Computed values

layered hexagonal (held flat) AlN with Zn on 16.7% of the cation sites and Si on 16.7% of the cation sites, clamped to the wurtzite phase's (0001) plane at +3% biaxial strain, one quasi-random Al32Zn8Si8N48 cell
functional: HSE06 on r²SCAN+rVV10 geometries
remark: not checked against measurements
total energy relative to the wurtzite-structure film: 323.2 meV per formula unit

zirconium-doped, cation-deficient Al₀.₇₅Sc₀.₂₅N, hexagonal BN-like polymorph with planarity enforced, 6.25% dopant and 2.08% compensating vacancies on cation sites, epitaxially strained to the (0001) plane of the wurtzite phase at 0% biaxial strain, single Al₃₂Sc₁₂Zr₃N₄₈ SQS
functional: DFT-LDA
remark: not checked against measurements
total energy relative to the wurtzite-structure film: 155.3 meV per formula unit